Computed values

Crystal & Case & Theory & Remark & Base-10 logarithm of the forward rate per unoccupied site in s⁻¹, from the gas at 1 Torr, 25 °C & Base-10 logarithm of the forward rate per unoccupied site in s⁻¹, from the gas at 1 Torr, 250 °C & Base-10 logarithm of the forward rate per unoccupied site in s⁻¹, from the gas at 1 Torr, 600 °C & log10 of the first-order rate constant in s⁻¹ for reaction of the adsorbed reactant at 25 °C & log10 of the first-order rate constant in s⁻¹ for reaction of the adsorbed reactant at 250 °C & log10 of the first-order rate constant in s⁻¹ for reaction of the adsorbed reactant at 600 °C \\
\hline
Si(100)-(2×1):H,OH in which every dimer carries one OH and one H and every OH sits on the same side of the row & etch step (*Si)2(*SiH)Si(OH) + HCl(g) → (*Si)2(*SiH)SiCl + H2O(g) (HCl replacing OH), in-plane supercell area: 1.18 nm2 & transition-state theory on ωB97M-V//r2SCAN+rVV10 & r2SCAN+rVV10 missed its lab check on barriers & -1.9 & -0.2 & 0.8 & 1.6 & 6.2 & 8.6 \\